Computed values

1. BaZnSbTe4 in P21/c: r2SCAN+rVV10 calculated least direct gap 1.20 eV
2. Ag2ZnSiS4 in I-4: HSE06 calculated least direct gap 3.02 eV; vs experimental value: Ag2ZnSiS4 (monoclinic, Pc): band gap 3.28 eV (direct)
3. NbRuWTe6 in Cm: r2SCAN+rVV10 calculated least direct gap 0.41 eV
4. ReBr2Cl2 in Fdd2: HSE06 calculated least direct gap 1.86 eV
5. TiAlLa4LiO10 in Cmc21: HSE06 calculated least direct gap 4.93 eV, calculated band gap with spin-orbit coupling 4.87 eV
6. Mo3KO8 in C2/c: r2SCAN+U calculated least direct gap 2.59 eV
7. MgNa6Si8 in Pa-3: HSE06 calculated least direct gap 2.34 eV
8. chalcopyrite NaPN2: HSE06 calculated least direct gap 6.32 eV
9. Mg2Ga2O5 in C2/m: r2SCAN calculated least direct gap 3.98 eV
10. TiFeBa3N4 in C2/m: r2SCAN calculated least direct gap 0.89 eV
11. ordered Mg0.25Hg0.75O in Pmc21: r2SCAN+rVV10 calculated least direct gap 1.02 eV
12. Sr6(O2)7 in P-1: r2SCAN calculated least direct gap 0.37 eV